First-principles data

PBE0-D3(BJ)//ωB97X-D3(BJ) run on gaseous CH2NMe2, name: dimethylaminomethyl radical (remark: this method's mean absolute error is over its lab check's limit; the ion is at best metastable) finished: EA_ad = -0.45 eV
r2SCAN+rVV10 run on bare Cu(111), surface Cu atom (bonded to 9 Cu, and to 3 O and Ru of the adsorbate; 0.2 Å below the adsorbate-free surface's top heavy atom) beside intact adsorbed RuO4, coverage 1.14 per nm² finished: minimum bond distance r_min(Cu–Cu) = 2.38 Å, maximum bond distance r_max(Cu–Cu) = 2.60 Å, shortest surface–adsorbate Cu–O distance = 2.21 Å, Cu-O bond length to adsorbate (max) = 2.23 Å, d(Cu–Ru_ads) = 2.66 Å
DFT-r2SCAN run on Lu-doped zinc-blende AlN (16.7% of cations replaced), unstressed, disorder represented by a single Al40Lu8N48 quasirandom cell (remark: not checked against measurements) finished: energy difference from the wurtzite phase, E − E_wurtzite = 76.2 meV per formula unit
transition-state theory on optB88-vdW//r2SCAN+rVV10 run on amorphous Si3N4 with 4.3 NH2 and 4.3 NH per 100 Å² of surface, reaction N-H* + Ti(NMe2)4 → N-Ti(NMe2)3* + HNMe2 (Ti(NMe2)4 = tetrakis(dimethylamido)titanium) at a full inhibitor layer of acetic acid (bound by AcOH + NH2* → C2H3O2* + NH3; 4.3 per nm²), less one molecule per cell,, in-plane cell area 1.16 nm², pressure of the gas 10 Pa (remark: not checked against measurements; from a constrained structure, not a true saddle; its edge-sharing tetrahedra may be unusually reactive; one patch of a glass that a learned potential made; the slab has a lower form; with estimated vibrations) finished: base-10 logarithm of the per-site net rate in s⁻¹ at 150 °C, assuming no competing reactions = -2.2, base-10 logarithm of the per-site net rate in s⁻¹ at 250 °C, assuming no competing reactions = -2.6, base-10 logarithm of the per-site net rate in s⁻¹ at 350 °C, assuming no competing reactions = -2.8
HSE06 ΔSCF on r2SCAN+rVV10 geometries run on α-cristobalite SiO2(101) with 4.9 single silanols per nm², N atom (in H3N2Ru; bonded to 2 H, N and Ru) of the adsorbed product of the step O-Ru(C5H5)* + N2H4 → O-Ru(NHNH2)* + CpH (earlier: RuCp2 binds at O-H and loses Cp as CpH), coverage 0.61 per nm² (remark: not checked against measurements; the product may have lower forms) finished: BE(N 1s) − BE(N 1s, N bonded to 2 H and N in N2H4 gas) = 1.42 eV
r2SCAN+rVV10 run on initially bare wurtzite ZnO(10-10), after replacing 0.7 O per nm² by S, 1.34 nm² cell finished: vacuum level shift relative to the unmodified surface, referenced to the electrostatic potential deep in the slab = 0.12 eV
DFT-r2SCAN run on wurtzite AlN (P63mc), Ga migration by the vacancy mechanism, path: the lowest for long-range travel within one plane, on Al's site, paired with a vacancy of Al, charge -3 (remark: not checked against measurements) finished: migration barrier = 2.21 eV
RPBE run on fluorite-type cobalt disilicide (Fm-3m, #225), substitutional sulfur on the silicon site (remark: not checked against measurements) finished: principal value of the isotropic elastic dipole tensor, P (positive = expansive) = 0.6 eV
DFT-PBEsol run on tetragonal (P42/nmc) Hf0.5Zr0.5O2 with N on 3.12% of the anion sites and compensating vacancies on 1.56% of the O sites, stress-free, one quasi-random Hf16Zr16O61N2 cell (remark: not checked against measurements) finished: shortest lattice parameter of the pseudocubic cell = 5.063 Å, intermediate axis length of the pseudocubic unit cell = 5.068 Å, pseudocubic long-axis length = 5.154 Å
transition-state theory on ωB97M(2)//PBE0-D3(BJ) run on gas-phase reaction Sn(NiPr2)4 → Sn(NHiPr)(NiPr2)3 + propene (remark: not checked against measurements) finished: log10 of the first-order rate coefficient at the high-pressure limit, in s⁻¹, at 200 °C = -15.9, log10 of the first-order rate coefficient at the high-pressure limit, in s⁻¹, at 300 °C = -10.8, log10 of the first-order rate coefficient at the high-pressure limit, in s⁻¹, at 400 °C = -7.2
HISS run on interstitial oxygen in amorphous InGaZnO4 quenched at 3 K/ps, at a site where it rests at charge 0 as a peroxide ion, with O bonded to Ga at 2.06 Å, In at 2.37 Å, In at 2.44 Å, and O bonded to Ga at 1.86 Å, In at 2.44 Å, Fermi level at the conduction band minimum, against ½O2 (remark: a learned potential made the glass; not checked against measurements, and a related check on crystals missed; one site in one model) finished: defect formation energy, q = -2 = -1.91 eV
PBEsol on r2SCAN+rVV10 geometries run on MFM capacitor at V = 0 (film: Pca21 Hf0.5Zr0.5O2 (111), both electrodes: Ru (0001)), 6 cation planes thick, ordered alloy, hcp Ru strained to fit the film, abrupt single-domain model, polarization counted from cubic fluorite, with Ta in place of all the outermost cations and 1/2 O added for each outermost cation at its top interface, polarized away from the top interface (remark: the same calculation in HSE06 missed its lab check) finished: electron barrier height for polarization directed away from the interface = 1.01 eV, Φn (P pointing toward the interface) = 1.76 eV, hole Schottky barrier height with polarization pointing away from the interface = 3.02 eV, hole barrier Φh at the interface with positive bound polarization charge = 2.27 eV
r2SCAN+rVV10 run on pristine W(110), full inhibitor layer of p-toluidine (bound by toluidine → C7H8N* + ½ H2), 1.48 nm² supercell, coverage of 2.0 molecules/nm² finished: work function = 2.56 eV
HISS run on monoclinic HfO2 (P21/c), Pb on Hf's site, net spin 0 μB at charge 0 and 1 μB at charge -1 (remark: one charge is never the lowest (negative U); from an extrapolated curve; such barriers missed their lab check, and real ones can be far lower) finished: classical electron capture barrier at charge 0 from the configuration coordinate diagram = 0.32 eV
scalar-relativistic r2SCAN run on neutral Mo atom interacting with a second neutral Mo atom in vacuum, energies in the center-of-mass system, collision at zero impact parameter, lowest state found (remark: not checked against measurements) finished: r_min(E = 1 eV) = 1.644 Å, r_min(E = 3 eV) = 1.587 Å, r_min(E = 10 eV) = 1.474 Å, r_min(E = 30 eV) = 1.320 Å, r_min(E = 100 eV) = 1.108 Å, r_min(E = 300 eV) = 0.902 Å
PBE0-D3(BJ) run on gaseous B(NiPr2)3 finished: d_B-N (central atom-ligand bond) = 1.448 Å, intrinsic atomic orbital charge on the central B = 0.35 e, q(B) of the central atom from Bader analysis = 2.23 e
RPBE run on Cl on the Si site at the coincidence interface between tetragonal MoSi2(110) and N-terminated TiN(111), 1 solute per 0.71 nm², 4:9 surface unit cell match, twist angle 0.1°, TiN strain 0.9% and 0.6% (remark: the same calculation in r2SCAN missed its lab check; an idealized interface, with no sites tried inside the TiN; the fracture surfaces are metastable) finished: Rice-Wang change in cleavage work per impurity atom (negative when embrittling), impurity left on the TiN side of the cleaved interface = -1.24 eV
DFT-r2SCAN run on titanium monosilicide (Pnma, #62), interstitial boron, p(B2H6) = p(H2) = 1 bar, assuming no compound formation (remark: not checked against measurements) finished: log₁₀ ceq (dissolved B atoms per host atom, T = 100 °C) = -13.4, log₁₀ ceq (dissolved B atoms per host atom, T = 400 °C) = -5.3
DFT-HSE06 run on C at an interstitial site near the interface between (1-100)-oriented 4H-SiC and its SiO2 overlayer, 0.2 Å into the 4H-SiC from interface 1, bonded to 1 C + 1 O at charge +2, bonded to 1 C + 1 O + 1 Si at charge -4 (remark: one site in one model; its depth differs with its charge; this method missed its lab check) finished: Fermi contact coupling of 17O at the atom carrying the most spin, charge state +1 = -33.4 MHz
harmonic transition-state theory on rev-vdW-DF2 run on the reaction hfac* + CH3OH* → Hhfac* + CH3O* on Ru(0001), Hhfac: hexafluoroacetylacetone (enol), hfac: hexafluoroacetylacetonate (remark: this method missed its lab check on barriers; a lower minimum lies just before the saddle) finished: log10 of the forward rate constant in s⁻¹ at 200 °C, per site at unit coverages = 12.0, log10 of the forward rate constant in s⁻¹ at 300 °C, per site at unit coverages = 11.9, log10 of the forward rate constant in s⁻¹ at 400 °C, per site at unit coverages = 11.8
ωB97M-V//ωB97X-D3(BJ) run on gaseous TiO, name: titanium monoxide finished: Ti 4s character of the vertically ionized orbital = 83 %, Ti 3d character of the vertically ionized orbital = 6 %, hole-orbital weight outside the occupied free-atom shells (vertical ionization) = 8 %, r.m.s. radius of the orbital that loses an electron on vertical ionisation = 1.9 Å
rev-vdW-DF2//r2SCAN+rVV10 run on NH3 adsorbed on Ge(111), with one Cl on each top Ge atom, coverage 0.80 per nm², intact (remark: not checked against measurements) finished: E_slab+ads − E_slab − E_ads,free = -0.13 eV
rev-vdW-DF2 run on Ni(tmeda) adsorbed on Ni/Si-terminated NiSi(111), tmeda: tetramethylethylenediamine (remark: this method missed its lab check) finished: formation energy relative to Ni(s), CH4(g), NH3(g) and H2(g) = 3.07 eV
harmonic transition-state theory on RPBE//rev-vdW-DF2 run on AlHCl2(ads) → AlCl2(ads) + H(ads) on IrAl(110) with mixed Al/Ir termination (remark: a bond is so stretched that an adsorbate may be little more than its pieces) finished: log10 of the rate constant of the forward reaction in s⁻¹ at 200 °C = 11.8, log10 of the rate constant of the forward reaction in s⁻¹ at 300 °C = 12.1, log10 of the rate constant of the forward reaction in s⁻¹ at 400 °C = 12.2
PBEsol on r2SCAN geometries run on iridium (Fm-3m, #225), substitutional lithium atom (remark: not checked against measurements) finished: dissolution energy of Li, referenced to bulk Li = -0.31 eV
HSE06 + Boltzmann transport with a constant mean free path run on YAgPb (P-62m, #189), r2SCAN-optimized geometry (remark: not checked against measurements) finished: three-axis average of the transverse orbital MR at a field-mean free path product of 100 T nm = 4.4 %, three-axis average of the transverse orbital MR at a field-mean free path product of 1000 T nm = 130 %, orbital LMR at B × MFP = 100 T nm (mean of three axes) = 1.2 %, orbital LMR at B × MFP = 1000 T nm (mean of three axes) = 19 %
rev-vdW-DF2 run on an adatom of F on free-standing monolayer arsenene (buckled honeycomb) (remark: depends on the cell's size; such values missed their lab check) finished: E(+/0) - E_VBM = 0.20 eV, E_CBM - E(+/0) = 1.36 eV, ε(+1/0) vs. vacuum = -5.29 eV
ωB97M-V//ωB97X-D3(BJ) run on gas-phase dissociative ionization e⁻ + 4-MeC6H4NH2 → C7H7 (SMILES Cc1cc[c]cc1) + NH2⁺ + 2 e⁻, parent molecule: 4-methylaniline finished: reaction threshold energy from thermochemistry at 0 K = 15.61 eV
RPBE//r2SCAN+rVV10 run on Si(100)-(2×1):H with one H on each dimer atom, etch step (*Si)2Si(OH)2 + H2O(g) + NH3(g) → (*Si)Si(OH)3 + *SiH + NH3(g) (H2O breaking the Si-Si back bond, with NH3 as the proton's relay; once the site has reacted with 1 H2O), cell area 1.18 nm² (remark: not checked against measurements) finished: combined adsorption energy of the two reactant molecules before reaction (negative = exothermic) = -0.44 eV, reaction energy from the separated reactants to the separated products = -0.24 eV, overall reaction energy at the most favorable site found, separated reactants to separated products = -0.30 eV, reaction energy with products still adsorbed, relative to the separated reactants = -0.48 eV, desorption energy (E_des) of the gas-phase product = 0.24 eV
scalar-relativistic LDA run on an isolated pair of neutral V and Lu atoms, lowest electronic state found, relative to the separate atoms (remark: not checked against measurements) finished: interatomic potential at 0.3 Å = 9107.5 eV, interatomic potential at 0.35 Å = 6052.5 eV, interatomic potential at 0.4 Å = 4111.1 eV, interatomic potential at 0.45 Å = 2846.6 eV, interatomic potential at 0.5 Å = 2021.9 eV, interatomic potential at 0.6 Å = 1089.0 eV
HSE06 + Boltzmann transport with a constant mean free path run on LaPt5 (P6/mmm, #191), r2SCAN-optimized geometry (remark: not checked against measurements) finished: three-axis average of the transverse orbital MR at a field-mean free path product of 100 T nm = 3.5 %, three-axis average of the transverse orbital MR at a field-mean free path product of 1000 T nm = 69 %, orbital LMR at B × MFP = 100 T nm (mean of three axes) = 1.9 %, orbital LMR at B × MFP = 1000 T nm (mean of three axes) = 24 %
HISS run on interstitial Cl in amorphous Ga-Zn oxide (Ga:Zn = 1:5), at a site where it rests at charge -1 as a chloride ion, with Cl bonded to Zn at 2.33 Å, Zn at 2.59 Å, Fermi level at the conduction band minimum, against ½Cl2 (remark: a learned potential made the glass; not checked against measurements; one site in one model) finished: defect formation energy, q = -1 = -2.10 eV